| Compound | Space group | Case | Theory | Remark | Result |
|---|---|---|---|---|---|
| the reaction CH2NH* → CH2* + NH* on Co/Si-terminated CoSi(100) | - | - | optB88-vdW//rev-vdW-DF2 | not checked against measurements | reaction energy for separately adsorbed reactants and products 0.21 eV |
| amorphous mixed oxide of indium, gallium and zinc in the atomic proportions 4:1:1 | - | O atom (bonded to 3 In and 1 Zn; 3.20 Å from the defect) at interstitial H (charge +1; as a hydroxyl; nearest metals Ga at 2.5 Å, In at 2.5 Å, In at 2.5 Å, Zn at 2.7 Å and In at 3.3 Å) | HSE06 on r2SCAN geometries | such values missed their lab check; a learned potential made the glass | nuclear quadrupole coupling constant C_Q of ¹⁷O -1.32 MHz |
| aluminium nitride (AlN) | - | phosphorus replacing aluminum, charge -2, P relaxed off the site, no free-carrier scattering, 1e20 defects/cm³, averaged over directions | PBEsol (partly with r2SCAN force constants) + T-matrix and Boltzmann transport | the same calculation in r2SCAN missed its lab check on dopants that give free carriers; the defect's scattering is probably a little low | kL (T = 300 K, boundary scattering length 20 nm) 23.5 W/m-K; kL (T = 300 K, boundary scattering length 100 nm) 41.7 W/m-K; kL (T = 300 K, boundary scattering length 1000 nm) 58.4 W/m-K |
| polar orthorhombic (Pca21) HfO2 with In on 6.25% of the cation sites and compensating vacancies on 1.56% of the O sites | - | stress-free, one quasi-random Hf30In2O63 cell, uniform polarization reversal through the tetragonal structure | r2SCAN+rVV10 | not checked against measurements | energy barrier to polarisation reversal, ΔEb 65.5 meV per formula unit; total energy change on polarization reversal with the dopant configuration frozen -1.6 meV per formula unit; half the switched polarization along c 50.0 μC/cm2 |
| m-HfO2 (-101) slab in vacuum (P21/c, 8 cation layers) | - | 2×1 cell, bare | r2SCAN+rVV10 | not checked against measurements; the k-mesh can miss a band edge | EA (bulk band edge, mean of both faces) 2.49 eV |
| pristine Si(001)(2×1) | - | band of the bend of SiH bonded to two Cl and Ge (the higher in wavenumber of 2 such; one mode per cell) at the reacting site after the step SiH2Cl2(g) → SiHCl2* + H* (at the two atoms of one dimer (bare Ge and bare Ge)), 2.4 nm² cell | GGA-PBEsol | not checked against measurements; the product may have lower forms; rough, from few k-points | in-plane IR intensity per cell (x + y) 47 km/mol |
| reaction Co(acac)2(g) + 2 SiH4(g) → CoSi2(s) + 3 C2H2(g) + 4 CO(g) + 8 H2(g) | - | acac: acetylacetonate | ωB97M-V with measured sublimation enthalpies and rev-vdW-DF2's formation energy of the solid | this method missed its lab check | ΔrH(298 K) 9.13 eV |
| gas-phase dissociative ionization e⁻ + ZnMe2(OMe2) → ZnMe(OMe2) + CH3⁺ + 2 e⁻ | - | - | B2GP-PLYP-D3(BJ)//ωB97X-D3(BJ) | not checked against measurements | thermochemical threshold Eth(0 K) 12.91 eV |
| gaseous TiCl2Br2⁻ | - | doublet, anion of: dibromodichlorotitanium | ωB97X-D3(BJ) | - | ZPE 0.111 eV; lowest harmonic vibrational wavenumber 37 cm^-1; highest vibrational frequency in the harmonic approximation 428 cm^-1 |
| gas-phase reaction SiI2 → SiI + I | - | - | ωB97M-V//PBE0-D3(BJ) | - | molar reaction enthalpy at 298 K 265.2 kJ/mol |
| ScAl7N8 | Cm | interstitial C, an ordered alloy | r²SCAN | the spin is unsure; a lower state may be missing | number of unpaired electrons in the +4 charge state 0.0; number of unpaired electrons in the +3 charge state 1; number of unpaired electrons in the +2 charge state 0.0; number of unpaired electrons in the +1 charge state 1; number of unpaired electrons in the 0 charge state 2; number of unpaired electrons in the -1 charge state 1 |
| bare W(110) | - | reaction Mo(CO)6 → Mo(CO)5* + CO* at a full inhibitor layer of 1-hexyne (bound by BuCCH → C6H9* + ½ H2; 5.4 per nm²), less one molecule per cell,, 1.48 nm² cell, gas at 10 Pa | transition-state theory on r2SCAN+rVV10 | not checked against measurements; a structure isn't fully relaxed; an upper limit; from a constrained structure, not a true saddle; its electronic state is in doubt; other bonds change too; the final products' energy is unknown; the top may be a constrained point on the way into the layer; the true top may be higher; with estimated vibrations | log10 of the net rate per site in s⁻¹ at 150 °C, for this reaction in the absence of competing ones -18.9; log10 of the net rate per site in s⁻¹ at 250 °C, for this reaction in the absence of competing ones -15.8; log10 of the net rate per site in s⁻¹ at 350 °C, for this reaction in the absence of competing ones -13.7 |
| methylated a-SiO2 representing SiOCH, with surface densities of 2.8 nm⁻² for Si-CH3 and 1.4 nm⁻² for OH | - | H2 adsorbed on a full inhibitor layer of octylphosphonic acid (bound by OctPO3H2 + OH* → PC8H18O3* + H2O; 0.7 per nm²), 1.45 nm² cell | r2SCAN+rVV10 | this method missed its lab check on layers' densities and losses; one patch of a glass that a learned potential made; the slab may have a lower form | molecular E_ads, negative for exothermic adsorption -0.10 eV |
| wurtzite AlN alloyed with Zn and W at 6.25% and 2.08% of the cation sites, respectively | - | stress-free, one quasi-random Al44Zn3WN48 cell | DFT-LDA | the same calculation in r2SCAN+rVV10 missed its lab check | thickness coupling coefficient kt² 8.6 % |
| gas-phase dissociation SiMe4 → SiMe3 + CH3 | - | - | B2GP-PLYP-D3(BJ)//ωB97X-D3(BJ) | not checked against measurements | BDE(0 K) 3.85 eV |
| gaseous Rh(Me-amd)(C2H4)2 | - | name: (N,N'-dimethylacetamidinato)bis(ethylene)rhodium | PBE0-D3(BJ)//ωB97X-D3(BJ) | not checked against measurements | first vertical ionization energy 6.99 eV; adiabatic ionization potential 6.56 eV; adiabatic electron affinity Eea 0.18 eV; VDE (anion) 2.19 eV |
| CH3CH2CH(ads) → CH3CH2C(ads) + H(ads) on Al3Sc(111) with mixed Al/Sc termination | - | - | harmonic transition-state theory on rev-vdW-DF2 | this method missed its lab check on barriers | log10 k_fwd (s⁻¹) at 200 °C 1.3; log10 k_fwd (s⁻¹) at 300 °C 3.5; log10 k_fwd (s⁻¹) at 400 °C 5.0; log10(k_rev/s⁻¹) at 300 °C, per site at unit coverages 7.2 |
| CH2OH_ad → CHOH_ad + H_ad on Al-terminated γ-TiAl (110) | - | - | optB88-vdW//rev-vdW-DF2 | the same calculation in rev-vdW-DF2 missed its lab check | activation energy from the adsorbed reactant 0.97 eV |
| the gas-phase dissociation MoCl2I → MoCl2 + I | - | - | CCSD(T)//ωB97X-D3(BJ) | not checked against measurements | BDE(0 K) 2.61 eV |
| amorphous InGaZnO4 (cooled at 270 K/ps) | - | In atom (bonded to 5 O; to 6 O without the defect; 3.32 Å from the defect) at interstitial H (charge -1; as H on metal; nearest metals Zn at 1.6 Å, In at 1.8 Å, Zn at 3.0 Å, Ga at 3.2 Å and In at 3.3 Å) | r²SCAN | not checked against measurements; a learned potential made the glass; usually not the lowest form at this charge; includes a lasting rearrangement of the glass; without the cell's charged background, about 0.2 eV higher per unit of positive charge; with the core hole its sign may differ | initial-state indium 1s core-electron binding energy minus its mean value in the film without defects -0.47 eV; initial-state contribution to the In 1s binding energy shift, referenced to the same atom with no defect present -0.24 eV |
| InGaZnO4 (R3m) with Ge on 25% of the In sites (3.1×10²¹ cm⁻³) | - | crystal with Ga and Zn in separate layers, periodic array of neutral dopants, at the undoped r2SCAN lattice, no spin-orbit coupling | HSE06 on r2SCAN geometries | not checked against measurements | EF − E_CBM 2.123 eV |
| the aqueous conversion of [Zn(C4H4NO2)(H2O)5]⁺ (octahedral, singlet, ligand bound by 1 amide N) to [Zn(C4H4NO2)(H2O)4]⁺ (trigonal bipyramidal, singlet, ligand bound by 1 amide N) | - | balanced by liquid water; ligand, in any protonation state: succinimidate | LC-ωPBE-D3(BJ)/SMD//B3LYP-D4 with no outer waters | not checked against measurements | change in standard Gibbs free energy at 25 °C -0.2 kJ/mol |
| reaction 4 Ir(C2H4)2Cp(g) + 7 SiH2Cl2(g) → Ir4Si5(s) + 4 CpH(g) + 2 SiCl2(g) + 8 C2H4(g) + 10 HCl(g) | - | - | rev-vdW-DF2 | this method missed its lab check, putting depositions too far uphill | ΔE_elec of reaction 3.60 eV; free energy change of the reaction at 200 °C, 1 bar of each gas -5.78 eV; free energy change of the reaction at 300 °C, 1 bar of each gas -7.62 eV; free energy change of the reaction at 400 °C, 1 bar of each gas -9.45 eV |
| A-type lanthanum(III) oxide | - | germanium replacing lanthanum paired with nitrogen replacing oxygen, charge +2, at a 4-fold site of O, C1 symmetry, local vibrational mode: the 3rd highest of 3 found about its light atoms | RPBE at r2SCAN's lattice | its lab check passed, but had no case like this; further local modes may be missing | harmonic vibrational wavenumber 621 cm^-1 |